DFT results

| Formula | Symmetry | Functional | Absorption of a small sphere in water (400 to 700 nm) [μm²/μm³] | Absorption of a small sphere in water (700 to 1350 nm) [μm²/μm³] |
|---|---|---|---|---|
| ZrNbAg2Ge4 | P4mm | r²SCAN | 12 | 3.1 |
| Ca$_{2}$NiZn | Amm2, orthorhombic | r²SCAN | 24 | 6.7 |
| Sc$_{4}$Al$_{3}$ | P6/mmm, hexagonal | r²SCAN | 23 | 5.3 |
| Ca$_{2}$CuAu$_{3}$Ga$_{4}$ | P$\bar{4}$m2, tetragonal | r²SCAN | 26 | 4.7 |
| Sr5Rh2Zn5 | C2/m | r²SCAN | 27 | 7.6 |
| Er$_{4}$Os$_{7}$Ge$_{6}$ | Im$\bar{3}$m, cubic | r²SCAN | 13 | 5.1 |
| Ca$_{3}$Au$_{9}$Sn$_{2}$ | Immm, orthorhombic | r²SCAN | 25 | 3.8 |
| Sr$_{3}$Ir$_{2}$Ge$_{4}$ | C2/m, monoclinic | r²SCAN | 16 | 7.5 |
| BaGa2Al4 | Cmmm | r²SCAN | 8.6 | 3.3 |
| Ba$_{4}$SrSn$_{3}$O$_{12}$ | Im$\bar{3}$m, cubic | r²SCAN | 1.5 | 7.2 |
| Ca$_{4}$AgIn$_{12}$ | Im$\bar{3}$m, cubic | r²SCAN | 14 | 2.3 |
| CeSbN | P4/nmm, tetragonal | r²SCAN | 18 | 5.1 |